Simulation summary

## Nd(OH)3·2H2O in Pnma
a learned potential, harmonic, on a structure that the potential relaxed and DFT didn't results
frequency of the softest zone-centre optic mode with a machine-learning interatomic potential (negative when imaginary): 7 cm^-1
ω_max(Γ) (MLIP, no LO-TO splitting): 3812 cm^-1
lowest phonon frequency at cell-doubling wavevectors from a machine-learning potential (negative if imaginary): 5 cm^-1
largest imaginary phonon frequency from a machine-learning potential (given as negative, 0 if none): 0 cm^-1
maximum phonon frequency (machine-learning potential): 3812 cm^-1
average phonon frequency from a machine-learning interatomic potential: 1054 cm^-1

## CsAuC2 in P4/mmm
HSE06 hybrid DFT results
calculated smallest direct gap: 2.70 eV